Computed values

InAl2As3 (Cc, monoclinic), As_i, growth conditions most conducive to defect formation; r2SCAN+rVV10 with HSE06 band edges (remark: further charges may be stable); formation energy (charge +3, Fermi level at VBM) 2.45 eV; formation energy (charge +2, Fermi level at VBM) 2.65 eV; formation energy (charge +1, Fermi level at VBM) 2.87 eV; formation energy (charge 0, Fermi level at VBM) 3.44 eV; formation energy (charge -1, Fermi level at VBM) 4.30 eV; formation energy (charge -2, Fermi level at VBM) 6.94 eV
C8H9CoNO6 (P-1, triclinic), (010) surface, outermost layer N, subsurface H; r2SCAN+rVV10; displacement of surface nitrogen atoms away from the middle of the slab 0.20 Å
Ba4B2ON4 (Cmce, orthorhombic), V_B; HSE06; E(0/−1) - E_VBM 3.01 eV; E_CBM - E(0/−1) 1.00 eV; E(−1/−3) - E_VBM 3.13 eV; E_CBM - E(−1/−3) 0.87 eV
bulk Janus 2H-MoSeS, Se_S, growth conditions most conducive to defect formation; r2SCAN+rVV10 with HSE06 band edges; formation energy (charge 0, Fermi level at VBM) -0.03 eV
BaSrMgSi2O7 (P21, monoclinic), N_O, site at 0.35 0.33 0.74, multiplicity 2, Wyckoff letter a; r2SCAN with HSE06 band edges; unpaired-spin count for q = +1 2; unpaired-spin count for q = 0 1; unpaired-spin count for q = -1 0.00
PbTiO3 (P21/m, monoclinic), (011) surface, outermost layer Pb, subsurface O, from the bulk band edges; HSE06; electron affinity (EA) 2.12 eV
BaPtGa2 (Cmcm), (001) surface, ending in Ga over BaPt; r²SCAN; surface energy 0.80 J/m^2
PbxZn1−xSe (x = 0.867) (Fm-3m, cubic), substitutionally disordered alloy; HSE06; calculated bandgap 1.19 eV
Sc3Sb2Te (Immm, orthorhombic), (011) surface, outermost layer a half-occupied layer of Te, subsurface Sc; r2SCAN+rVV10; surface energy 0.97 J/m^2
MgHf3N4 (Pm-3m, cubic), (210) surface, outermost layer a half-occupied layer of Hf2N2, subsurface MgHfN2; r²SCAN; workfunction 2.45 eV
Zn4P6N12Te (I-43m, cubic), (110) surface, outermost layer a half-occupied layer of P, subsurface 2 N; r²SCAN; calculated band gap at the surface 0.71 eV
In2MoO4(TeO3)2 (P21/c, monoclinic), F_O, 4e Wyckoff site, (x, y, z) = (0.08, 0.05, 0.33); r2SCAN+rVV10 with HSE06 band edges; emission FWHM at 300 K for hole capture in charge state 0 0.64 eV
(CoxIr1−x)2Al9 (x = 0.25) (P21/c, monoclinic), substitutionally disordered alloy; r²SCAN; atomic volume 15.8 Å³ per atom
Cu2InAlSe4 (I-4), Ni on Cu's site, site 2a at 0 0 0, in the growth that favours it most; r2SCAN with HSE06 band edges; formation energy (charge +1, Fermi level at VBM) -0.27 eV; formation energy (charge 0, Fermi level at VBM) 0.52 eV; formation energy (charge -1, Fermi level at VBM) 2.29 eV
SrAl12O19 (P63/mmc), (10-13) surface, ending in Al (out of 3 Al) over half a plane of O and Al3O4, from the bulk band edges; r²SCAN; electron affinity (EA) 0.94 eV
α-Al2O3 (R-3c), Si on Al's site next to a vacancy of Al; PBE0 (remark: Si_Al–v_Al can rearrange into a lower defect); E(+1/0) - E_VBM 1.57 eV; E(0/−1) - E_VBM 1.72 eV; E(−1/−2) - E_VBM 2.03 eV
Ba3W2O9 (R-3c, rhombohedral), Cl_O, 18e Wyckoff site, (x, y, z) = (0.85, 0, 0.25); r2SCAN with HSE06 band edges (remark: further charges may be stable); unpaired-spin count for q = +1 0.00; unpaired-spin count for q = 0 1
wurtzite GaN (P63mc, hexagonal), Li_Ga-F_i pair; HSE06 (remark: Li_Ga–F_i(+1) can rearrange into a lower defect; Li_Ga–F_i can rearrange into a lower defect; F_i can rearrange into a lower defect); binding energy E_b for Fermi level at the valence band maximum (> 0 is attractive) 2.13 eV
Sr7GeN6 (Pbcn, orthorhombic), Ge_N, 8d site (0.04, 0.4, 0.36); HSE06 (remark: further charges may be stable); E(+3/+2) - E_VBM 0.21 eV; E_CBM - E(+3/+2) 1.94 eV; E(+2/+1) - E_VBM 0.85 eV; E_CBM - E(+2/+1) 1.30 eV; E(+1/0) - E_VBM 1.00 eV; E_CBM - E(+1/0) 1.15 eV
Ca2MgO3 (P-3m1, trigonal), (10-11) surface, outermost layer a half-occupied layer of Ca, subsurface O and Mg, from the bulk band edges; HSE06; electron affinity (EA) -1.34 eV
YRh3B2 (P6/mmm, hexagonal), (11-21) surface, outermost layer a half-occupied layer of Rh, subsurface YRh2B2; r²SCAN; workfunction 4.20 eV
Ga4GeSb2Te (I-42m, tetragonal), (001) surface, outermost layer a half-occupied layer of Sb, subsurface 2 Ga, from the bulk band edges; r2SCAN+rVV10; ionization potential (IP) 4.83 eV
stannite Cu$_2$MgSnS$_4$, Sm-on-Cu substitution; HSE06 (remark: further charges may be stable; 4f levels left out); E(+2/0) - E_VBM 0.95 eV; E_CBM - E(+2/0) 0.53 eV
(FexGa1−x)2O3 (x = 0.375) (R-3c, rhombohedral), substitutionally disordered alloy; r2SCAN+U; mixing enthalpy ΔH_mix 18.6 meV/atom; regular solution parameter Ω 0.198 eV per shared site; crystal density 5.96 g/cm³; relative volume deviation from Vegard's law 0.4 %